Computed values

With PBE+D3(BJ), we obtain for a free-standing 2D crystal of InGaSSe in R3m (thickness of 2 layers) a cleavage energy of 0.3 J/m2. Calculations on a sheet of WMoTe4 in C2/m (2 layers) with PET-OMat-S+D3(BJ) (machine-learned potential) yield a cleavage energy of 0.6 J/m2. Calculations on a sheet of Zn2PBr in P3m1 (4 layers) with r2SCAN+D3(BJ) yield a cleavage energy of 0.3 J/m2. Calculations on a free-standing 2D crystal of AlGa2N3 in Fmm2 (thickness of 2 layers) with r2SCAN+rVV10 yield a cleavage energy of 0.1 J/m2. Calculations on a free-standing 2D crystal of 2H-niobium disulfide in P63/mmc (thickness of 5 layers) with PBE+D3(BJ) yield a cleavage energy of 0.6 J/m2. Calculations on a free-standing 2D crystal of MoReS4 in Cc (1-layer) with rev-vdW-DF2 yield a cleavage energy of 0.4 J/m2. With PET-OMAD-S+D3(BJ) (machine-learned potential), we obtain for a free-standing 2D crystal of Hg3B2O6 in R-3c (thickness of 2 layers) a cleavage energy of 0.6 J/m2. With r2SCAN+D3(BJ), we obtain for a free-standing 2D crystal of SnSTe in P3m1 (thickness of 3 layers) a cleavage energy of 0.3 J/m2. Calculations on a free-standing 2D crystal of Mg2CaCl6 in C2/m (thickness of 2 layers) with PBE+D3(BJ) yield a cleavage energy of 0.2 J/m2. With PBE+D3(BJ), we obtain for a sheet of InGaSe2 in R3m (2 layers) a cleavage energy of 0.3 J/m2. With PBE+D3(BJ), we obtain for a free-standing 2D crystal of α-tin monoxide in P4/nmm (thickness of 4 layers) a cleavage energy of 0.6 J/m2. Calculations on a free-standing 2D crystal of Hf2Se3Te in Cm (1-layer) with PBE+D3(BJ) yield a cleavage energy of 0.4 J/m2.